Task: estimate the r2SCAN result for Sr2Mg6RhIr (Fm-3m).
Answer: unscreened free-carrier plasma energy ħω_p 4.49 eV, energy of the lowest-lying plasmon 9.39 eV, opaque-surface solar absorptance α_sol 50 %, light transmittance τv of a 10 nm layer 34 % and mean interband ε″ (800–2500 nm) 6.2

Q: What does r2SCAN give for KIr₂As₂ (I4/mmm)?
A: The unscreened free-carrier plasma energy ħω_p is 3.43 eV, the smallest principal Drude plasma energy ħω_p is 1.71 eV, the energy of the lowest-lying plasmon is 0.94 eV, the width of the transparent window on the high-energy side of the plasmon is 0.00 eV, the opaque-surface solar absorptance α_sol is 62 % and the light transmittance τv of a 10 nm layer is 35 %.

Q: What does r2SCAN give for Ba₂CuAl₄Si₃ (P4̄m2)?
A: The unscreened free-carrier plasma energy ħω_p is 3.39 eV, the smallest principal Drude plasma energy ħω_p is 1.36 eV, the energy of the lowest-lying plasmon is 12.64 eV, the opaque-surface solar absorptance α_sol is 42 %, the light transmittance τv of a 10 nm layer is 23 % and the width of the hyperbolic frequency range is 0.00 eV.

Q: What does r2SCAN give for Hf₄NiCuP₂ (Pm)?
A: The unscreened free-carrier plasma energy ħω_p is 3.40 eV, the smallest principal Drude plasma energy ħω_p is 2.08 eV, the energy of the lowest-lying plasmon is 18.88 eV, the opaque-surface solar absorptance α_sol is 50 %, the light transmittance τv of a 10 nm layer is 34 % and the width of the hyperbolic frequency range is 0.00 eV.

Q: What does r2SCAN give for LaMg₃ (Fm3̄m)?
A: The unscreened free-carrier plasma energy ħω_p is 4.13 eV, the energy of the lowest-lying plasmon is 10.85 eV, the onset of interband transitions is 0.41 eV, the opaque-surface solar absorptance α_sol is 41 %, the light transmittance τv of a 10 nm layer is 16 % and the mean interband ε″ (800–2500 nm) is 19.

Task: estimate the r2SCAN result for V₅Mo₄Zn (P4/mmm).
Answer: unscreened free-carrier plasma energy ħω_p 4.59 eV, smallest principal Drude plasma energy ħω_p 2.78 eV, energy of the lowest-lying plasmon 11.83 eV, negative of the ratio of the real to the imaginary part of the permittivity at 633 nm 0.09, opaque-surface solar absorptance α_sol 35 % and light transmittance τv of a 10 nm layer 16 %

Task: estimate the r2SCAN result for Ba₂CaMg₃Sn₄ (P4̄m2).
Answer: unscreened free-carrier plasma energy ħω_p 3.56 eV, smallest principal Drude plasma energy ħω_p 0.47 eV, energy of the lowest-lying plasmon 10.89 eV, opaque-surface solar absorptance α_sol 50 %, light transmittance τv of a 10 nm layer 25 % and width of the hyperbolic frequency range 0.80 eV

Task: estimate the r2SCAN result for SrMg₆Au₄ (P6̄m2).
Answer: unscreened free-carrier plasma energy ħω_p 4.87 eV, smallest principal Drude plasma energy ħω_p 4.02 eV, energy of the lowest-lying plasmon 8.13 eV, negative of the ratio of the real to the imaginary part of the permittivity at 633 nm 1.1, opaque-surface solar absorptance α_sol 24 % and light transmittance τv of a 10 nm layer 31 %

Q: What does r2SCAN+rVV10 give for Rb₄InGe₃Br₁₂ (Im3̄m)?
A: The unscreened free-carrier plasma energy ħω_p is 1.87 eV, the energy of the lowest-lying plasmon is 0.74 eV, the onset of interband transitions is 1.44 eV, the width of the transparent window on the high-energy side of the plasmon is 0.71 eV, the opaque-surface solar absorptance α_sol is 77 % and the light transmittance τv of a 10 nm layer is 52 %.

Q: What does r2SCAN+rVV10 give for La₆PSe₂S₃ (C2/m)?
A: The unscreened free-carrier plasma energy ħω_p is 4.05 eV, the smallest principal Drude plasma energy ħω_p is 3.71 eV, the energy of the lowest-lying plasmon is 2.01 eV, the width of the transparent window on the high-energy side of the plasmon is 0.00 eV, the negative of the ratio of the real to the imaginary part of the permittivity at 633 nm is 0.31 and the opaque-surface solar absorptance α_sol is 46 %.

Q: What does r2SCAN give for YZn₅Ga₂ (Immm)?
A: The unscreened free-carrier plasma energy ħω_p is 5.04 eV, the smallest principal Drude plasma energy ħω_p is 4.69 eV, the energy of the lowest-lying plasmon is 13.28 eV, the negative of the ratio of the real to the imaginary part of the permittivity at 633 nm is 0.03, the opaque-surface solar absorptance α_sol is 37 % and the light transmittance τv of a 10 nm layer is 16 %.

Q: What does r2SCAN give for Ba₂SrMg (P4/mmm)?
A: The unscreened free-carrier plasma energy ħω_p is 2.66 eV, the smallest principal Drude plasma energy ħω_p is 2.14 eV, the energy of the lowest-lying plasmon is 7.28 eV, the negative of the ratio of the real to the imaginary part of the permittivity at 633 nm is 0.79, the opaque-surface solar absorptance α_sol is 42 % and the light transmittance τv of a 10 nm layer is 54 %.